First-principles data

| Compound | Case | Functional | Remark | Quadrupole coupling C_Q of ¹⁷O [MHz] |
|---|---|---|---|---|
| amorphous InGaZnO4 of low density (5.24 g/cm³) | O atom (bonded to 1 In and 2 Zn; 3.86 Å from the defect) at an O vacancy holding one H (charge +1; as H on metal; the missing O was bonded to 1 In, 1 Ga and 1 Zn; nearest metals In at 2.1 Å, Zn at 2.4 Å, Ga at 3.3 Å, In at 3.5 Å and Zn at 3.7 Å) | LAK on r2SCAN geometries | such values missed their lab check; a learned potential made the glass; includes a lasting rearrangement of the glass | 2.35 |